Computed values

Compound; Space group; Case; measured; Functional; Result
CaMnSiO4; Pnma; -; -; r²SCAN+U; "largest site-resolved magnetic moment 4.26 μB; μ0M 0.00 T; energy advantage of parallel spin alignment over the best alternative arrangement -4 meV per magnetic atom"
TiWB; Cmcm; (111) surface; -; r2SCAN meta-GGA; surface energy per unit area 3.12 J m⁻²
ordered In0.25Ga0.75Te; P63mc; temperature: 600, bands: hse06, doping: 19; -; r²SCAN's bands fitted to HSE06's (with spin-orbit coupling); HSE06+SOC band gap of the bands used (negative for band overlap) 0.79 eV
Mg5Ga2; Ibam; -; formation enthalpy -76.3 kJ/mol (referred to solid Mg and solid Ga); r2SCAN meta-GGA; enthalpy of formation -0.14 eV atom⁻¹